r2SCAN, from the optical spectrum run on Zr₃S₄ (Cmmm, orthorhombic) finished: Drude plasma energy ħω_p = 5.10 eV
r2SCAN run on Yb₂HfO₄ (Pbam, orthorhombic) finished: ΔE_f = -3.48 eV/atom
Boltzmann equation in r2SCAN+U, with K's mass set to 85.5 run on KAlV₃O₈ (Cm, monoclinic), temperature: 300, mass of: K, mass: 85.5 finished: mean relative phonon linewidth at 300 K (BTE, r2SCAN+U, one element's mass changed) = 3.12 %, interband tunnelling share of the lattice thermal conductivity at 300 K (Boltzmann equation, r²SCAN+U, modified mass for one element) = 10.55 %, four-phonon scattering fraction for heat-carrying phonons at 300 K (BTE, r2SCAN+U, one element's mass changed) = 8.6 %, mean free path above which phonons carry half of the heat at 300 K (Boltzmann transport equation, r²SCAN+U, altered mass for one element) = 12.3 nm
r2SCAN+U run on TaV₃O₄(PO₄)₄ (P4, tetragonal), temperature: 300 finished: c-axis lattice thermal conductivity at 300 K from the Boltzmann transport equation with r2SCAN+U = 3.31 W/(m K)
r2SCAN run on Co2Si (Pnma), (100) surface finished: specific surface energy = 2.34 J/m2
the Boltzmann equation for a metal (r2SCAN, scaled by Ziman's formula, with PBEsol's spin-orbit correction) run on Sc₃SbTe₂ (Cmcm, orthorhombic), spin-orbit: if heavy finished: phonon contribution to the resistivity at 77 K from Ziman's formula with the r2SCAN functional and any spin-orbit coupling (SOC) correction = 3.59 uOhm cm
revTPSS run on V₃Mo₂Tc₃ (Pmmm, orthorhombic) finished: ΔE_f = -0.26 eV/atom
r2SCAN run on Nb₆PtPb (F4₁32, cubic) finished: modulus of elasticity in shear = 68 GPa, Young's modulus (Y) = 181 GPa